HSEsol run on D022 tantalum trialuminide (I4/mmm), Mn on the Ta site, 11.1% Mn-doped finished: density of states N(E) averaged over approximately E_F ± 0.4 eV = 0.142 states/eV per atom, spin polarization near the Fermi level = -7.03 %, total magnetic moment per cell = 2.655 μ_B, largest atomic spin magnetic moment = 3.551 μ_B
DFT (PBEsol) run on AmOCl (P4/nmm), neutral Cu interstitial, 24-atom cell (remark: doubtful) finished: density of states N(E) averaged over approximately E_F ± 0.4 eV = 1.319 states/eV per atom, spin polarization near the Fermi level = 100 %
r2SCAN meta-GGA run on NiPdAuZn3 (I4/mmm) finished: density of states N(E) averaged over approximately E_F ± 0.4 eV = 0.317 states/eV per atom, polycrystalline shear modulus in the Voigt-Reuss-Hill approximation = 47.90 GPa, E_Hill = 130.2 GPa, polycrystalline Poisson's ratio ν (Hill average) = 0.359, speed of sound (longitudinal, polycrystalline) = 4.398 km s⁻¹, polycrystalline shear wave velocity = 2.061 km s⁻¹
WC run on NiIr2Si2 (C2/m) finished: density of states N(E) averaged over approximately E_F ± 0.4 eV = 0.457 states/eV per atom